r2SCAN gives orthorhombic BaMgSe2 (Cmcm, #63) an average electron effective mass of 0.46 mₑ.
HSE06 gives ZrIrSb (F-43m) an average electron effective mass of 0.40 mₑ.
rMGGAC gives cubic ordered K1.5Li0.5O (Pn-3m, #224) an average electron effective mass of 0.48 mₑ.
PBEsol predicts that trigonal BaCd2O3 (P-3m1, #164) has an average electron effective mass of 0.23 mₑ.
r2SCAN predicts that monoclinic AlGa3P2Sb2 (Pm, #6) has an average electron effective mass of 0.14 mₑ.
r2SCAN+D3(BJ)-ATM gives CaTlO6I (P312) an average electron effective mass of 0.42 mₑ.
SOGGA gives triclinic AgCuCdGeSeS3 (P1, #1) (remark: doubtful: the gap is so narrow that the bands may be inverted) an average electron effective mass of 0.06 mₑ.
revTPSS gives tetragonal Al5P2AsBi2 (I-4m2, #119) an average electron effective mass of 0.21 mₑ.
r2SCAN predicts that tetragonal YSi2TaO8 (I-4m2, #119) has an average electron effective mass of 2.10 mₑ.
mTASK gives rhombohedral ordered Mg0.2Cd0.8Se (R3m, #160) an average electron effective mass of 0.18 mₑ.
vdW-DF2 predicts that orthorhombic Al3NP2 (Imm2, #44) (remark: doubtful) has an average electron effective mass of 0.22 mₑ.
r2SCAN+D3(BJ)-ATM predicts that MgAg2SnS4 (P-42m) has an average electron effective mass of 0.20 mₑ.